First-principles data

Crystal & Symmetry & Theory & off-diagonal share of the lattice thermal conductivity at 300 K from r2SCAN Boltzmann transport [%] & max/min LTC anisotropy at 300 K (DFT-r2SCAN + BTE) & Lattice thermal conductivity along the least conductive direction at 300 K (BTE, r2SCAN) [W m⁻¹ K⁻¹] & Mean relative phonon linewidth at 300 K (BTE, r2SCAN) [%] & Direction-averaged lattice contribution to the thermal conductivity at 300 K from Boltzmann transport theory at the r2SCAN level [W m⁻¹ K⁻¹] & Average lattice thermal conductivity at 300 K for a grain size of 50 nm (r2SCAN+rVV10) [W m⁻¹ K⁻¹] \\
\hline
RbLiZnS2 & I-4m2 & Boltzmann equation in r2SCAN+rVV10 & 1.96 & 1.88 & 2.18 & 1.72 & 3.46 & 2.1 \\